cubic CuLiRb₂Cl₆ (Fm-3m, No. 225) by r2SCAN+rVV10 => energy cost of Cl₂ loss 0.61 eV per molecule, relative mass loss Δm/m0 for the first Cl₂ release step 7.8 %
monoclinic PbNa₂Cl₆ (P2₁/c, No. 14) by r2SCAN+rVV10 => energy cost of Cl₂ loss 0.25 eV per molecule, relative mass loss Δm/m0 for the first Cl₂ release step 15.2 %